compound & functional & depth of the n-type pinning level below the bottom of the conduction band [eV] & lowest Fermi level attainable by p-type doping, referenced to the VBM [eV] \\
\hline
zircon lutetium orthovanadate & the study of doping limits (r²SCAN, against HSE06's band edges) & -0.85 & 0.91 \\